Calculated properties

With DFT-r2SCAN, we obtain for the (010) surface of AgInGeS4 (Pna21) a surface formation energy of 0.33 J/m^2.

Calculations on the (101̄) face of TiV₅C₆ (C2/m) with DFT-r2SCAN yield a surface formation energy of 1.43 J/m^2.

Calculations on the (001) face of BaIr₂Si₂ (I4/mmm) with DFT-r2SCAN yield a surface formation energy of 0.86 J/m^2.

With DFT-r2SCAN, we obtain for the (112̄0) face of Zr₂CrAl₃ (R3̄m) a surface formation energy of 1.86 J/m^2.

With DFT-r2SCAN, we obtain for the (010) face of ZnH(OH) (Pnma) a surface formation energy of 0.38 J/m^2.

Calculations on the (001) surface of Ta5Se2 (I4/mmm) with r²SCAN+D4 yield a surface formation energy of 0.20 J/m^2.

Calculations on the (001) surface of Ba3FeSi2O8 (C2/m) with DFT-r2SCAN (remark: perhaps lowered by a distortion) yield a surface formation energy of 0.74 J/m^2.

Calculations on the (001) surface of Ba7Nb28O43 (P2/m) with DFT-r2SCAN yield a surface formation energy of 1.53 J/m^2.

Calculations on the (213) surface of YAu3 (I4/mmm) with DFT-r2SCAN yield a surface formation energy of 0.99 J/m^2.

With DFT-r2SCAN, we obtain for the (10-1) surface of Na2MoO4 (P-1) a surface formation energy of 0.36 J/m^2.

With r²SCAN+rVV10, we obtain for the (0001) face of Cs₃Ba₅Pt₄Zn₃C₁₂P (P3m1) a surface formation energy of 0.11 J/m^2.

Calculations on the (011̄2) face of PbMg₂SnO₆ (R3) with DFT-r2SCAN yield a surface formation energy of 1.35 J/m^2.